DFT results

a dielectric-dependent hybrid + SOC gives Y0.5Bi0.5Al0.5Lu0.5O3/Sr0.5Ca0.5SnO3 on SrTiO3(001) a hole barrier from the first layer into the second of 1.968 eV, a calculated first layer's gap of 4.029 eV and a calculated second layer's gap of 4.999 eV. a dielectric-dependent hybrid + SOC predicts that the SrSnO3/La0.5Y0.5Sc0.75Lu0.25O3 interface (substrate: PrScO3(001)) has a hole barrier from the first layer into the second of -0.898 eV, a calculated first layer's gap of 4.331 eV and a calculated second layer's gap of 6.153 eV.